Computed values

DFT-r2SCAN run on CaBe2Ge2-type ThNi2P2 finished: D_calc = 9.04 g cm⁻³, energy relative to the most stable decomposition products = 44 meV per atom, crystal binding energy relative to isolated atoms = 5.48 eV per atom, total DOS at the Fermi energy = 0.43 per eV per atom
DFT-r2SCAN run on MAX-phase V2GaC finished: D_calc = 6.48 g cm⁻³, energy relative to the most stable decomposition products = -58 meV per atom, crystal binding energy relative to isolated atoms = 5.54 eV per atom, total DOS at the Fermi energy = 0.58 per eV per atom; vs experiment: density 6.39 g/cm³ (theoretical density from lattice parameters)
r2SCAN+D4 run on C6O3N6 in P63/m finished: D_calc = 1.61 g cm⁻³, energy relative to the most stable decomposition products = 246 meV per atom
DFT-r2SCAN run on Ba2CaWO6 (barium calcium tungsten oxide) in I4/m finished: D_calc = 6.66 g cm⁻³, energy relative to the most stable decomposition products = -69 meV per atom, crystal binding energy relative to isolated atoms = 6.19 eV per atom
DFT-r2SCAN run on Hf2CoCuGe2 in Pmc21, no spin finished: D_calc = 11.28 g cm⁻³, crystal binding energy relative to isolated atoms = 5.42 eV per atom, total DOS at the Fermi energy = 0.137 per eV per atom
DFT-r2SCAN run on NbFe in R-3m finished: D_calc = 8.37 g cm⁻³, energy relative to the most stable decomposition products = 5 meV per atom, crystal binding energy relative to isolated atoms = 5.57 eV per atom, total DOS at the Fermi energy = 0.76 per eV per atom
DFT-r2SCAN run on Hf2Ti3Ge4 in P21/c finished: D_calc = 8.70 g cm⁻³, energy relative to the most stable decomposition products = -58 meV per atom, crystal binding energy relative to isolated atoms = 5.52 eV per atom, total DOS at the Fermi energy = 0.60 per eV per atom
r2SCAN+U run on CaV3O6 in P21/c finished: D_calc = 4.45 g cm⁻³, energy relative to the most stable decomposition products = 2 meV per atom
r2SCAN+rVV10 run on C2SF6 in P21/m finished: D_calc = 2.41 g cm⁻³, energy relative to the most stable decomposition products = 551 meV per atom, crystal binding energy relative to isolated atoms = 3.79 eV per atom
DFT-r2SCAN run on LaNiN in P42/mmc finished: D_calc = 7.12 g cm⁻³, energy relative to the most stable decomposition products = 89 meV per atom, crystal binding energy relative to isolated atoms = 5.41 eV per atom, total DOS at the Fermi energy = 0.33 per eV per atom
r2SCAN+rVV10 run on Mn3Ni5 in Cmmm finished: D_calc = 8.38 g cm⁻³, energy relative to the most stable decomposition products = 25 meV per atom, crystal binding energy relative to isolated atoms = 4.59 eV per atom, total DOS at the Fermi energy = 0.61 per eV per atom
DFT-r2SCAN run on Ca3Ni2H9 in P-3m1 finished: D_calc = 3.19 g cm⁻³, energy relative to the most stable decomposition products = 7 meV per atom, crystal binding energy relative to isolated atoms = 3.14 eV per atom, total DOS at the Fermi energy = 0.14 per eV per atom